| formula | system | functional | remark | uptake-rate ratio, H-terminated Si(110) over SiO2, as log10, at 150 °C | uptake-rate ratio, H-terminated Si(110) over SiO2, as log10, at 250 °C | uptake-rate ratio, H-terminated Si(110) over SiO2, as log10, at 350 °C |
|---|---|---|---|---|---|---|
| H:Si(110) with one H per top Si atom vs a-SiO2 (4.1 OH nm⁻²) | initial uptake of Mo(CO)6 with no inhibitor, gas-phase precursor at a pressure of 10 Pa | transition-state theory on optB88-vdW//r2SCAN+rVV10 (no better than guessing on published processes) | r2SCAN+rVV10 missed its lab check on sticking probabilities; first steps on ideal surfaces, not a film's selectivity; one patch of a glass that a learned potential made; the slab has a lower form; this approach missed its lab check on selectivity | -9.1 | -7.1 | -5.8 |